First-principles data

Compound & Space group & Theory & Remark & Bulk modulus [GPa] \\
\hline
orthorhombic RuNiGaAl & No. 47 & HSE & - & 205 \\
ZrNiSi & C2/m & SevenNet-0 (machine-learned potential) & - & 155 \\
rhombohedral ordered Mg0.25Hg0.75Se0.25Te0.75 & No. 160 & GGA-PBEsol & - & 42 \\
MgSeO4 & I-4 & GGA-PBEsol & - & 12 \\
La2Ni2AlSi & P4mm & PET-OMat-S (machine-learned potential) & - & 56 \\
CsNaCdSnS4 & I-4 & GGA-PBEsol & - & 28 \\
trigonal KPbTlBr6 & No. 149 & SevenNet-l3i5+D3(BJ) (machine-learned potential) & - & 17 \\
MnFe2Ni3 & P2/m & PET-OMat-S (machine-learned potential) & - & 119 \\
rhombohedral NaAg2InCl6 & No. 146 & GGA-PBEsol & - & 34 \\
tetragonal AgBiOSe & No. 129 & LDA & - & 89 \\
Pd6FeCoAg4 & I4/mmm & EAM (force field) & not the ground state & 152 \\
Ti2HfBi & P4/mmm & GGA-PBEsol & - & 113 \\
Ca3LaCd4Si4 & C2/m & MACE-MPA-0 (machine-learned potential) & doubtful: it relaxed to a cell whose proportions differ from the given one's by over 8% & 52 \\
Mg6ZnO7 & I4/mmm & SevenNet-0 (machine-learned potential) & - & 141 \\
hexagonal SiGe5 & No. 186 & PET-OMAD-S (machine-learned potential) & - & 70 \\
triclinic Sc3In3SnGe2Al3 & No. 2 & PET-OMat-S (machine-learned potential) & - & 71 \\
VZrS3Te & P3m1 & r²SCAN+D3(BJ) & - & 33 \\
Sr6HfO8 & Fm-3m & PET-OMAD-S (machine-learned potential) & - & 93 \\
BaNiZn & P63/mmc & GGA-PBEsol & - & 48 \\
orthorhombic TiMoAuAl & No. 47 & GGA-PBEsol & - & 182 \\
tetragonal Rh2FeAl & No. 123 & GGA-PBEsol & - & 217 \\
tetragonal CaCu2Sn & No. 123 & HSE & - & 58 \\
cubic La6Al2CO & No. 225 & r²SCAN & - & 65 \\
cubic RuRhCdSn & No. 216 & SOGGA11 & - & 152 \\
CdZn3O4 & Amm2 & PET-OMat-S+D3(BJ) (machine-learned potential) & - & 112 \\
monoclinic Pb6S5Se & No. 12 & GGA-PBEsol & - & 59 \\
cubic ordered K1.75Na0.25Se & No. 215 & PET-OMAD-S (machine-learned potential) & - & 18 \\
cubic VFe3 & No. 221 & GGA-PBEsol & doubtful & 246 \\
Sc4Zn3Al & R-3m & GGA-PBEsol & - & 83 \\
monoclinic W3Ge5As & No. 5 & PET-MAD-S 1.6 (machine-learned potential) & - & 178 \\
tetragonal ordered Hg0.75Zn0.25Se & No. 121 & GAM & - & 36 \\
rhombohedral BeCd2Zn5Te8 & No. 160 & GGA-PBEsol & - & 48 \\